formula	case	theory	d_Si–O (newly formed bond, final state) [Å]
α-cristobalite SiO2(101) with 4.9 single silanols per nm²	reaction O-H* + O-SiH2(NEt2)* → (O)2SiH2* + HNEt2 (later ligand exchange; following O-H* + SiH2(NEt2)2 → O-SiH2(NEt2)* + HNEt2; the grafted Si is bonded to one O of the surface), 1.63 nm² cell	r2SCAN+rVV10	1.64